Q: What does transition-state theory on optB88-vdW//r²SCAN+rVV10 (no better than guessing on published processes) give for the initial uptake of bis(ethylcyclopentadienyl)ruthenium after the inhibitor (dimethylamino)trimethylsilane (100 Pa; a layer with a one-molecule gap in each cell wherever it stays, which leaves SiOCH with none) on adsorbate-free W(110) against model SiOCH (methylated a-SiO2, 2.8 Si-bound CH3 and 1.4 OH per square nanometre) (gas-phase precursor at a pressure of 10 Pa) (remark: r2SCAN+rVV10 missed its lab check on sticking probabilities; first steps on ideal surfaces, not a film's selectivity; one patch of a glass that a learned potential made; the slab may have a lower form; this approach missed its lab check on selectivity; uptake on SiOCH may be too high; uptake on W(110) may be too high)?
A: The log10 of the W(110)/SiOCH uptake rate ratio at 250 °C is 14.7 and the log10 of the W(110)/SiOCH uptake rate ratio at 350 °C is 12.4.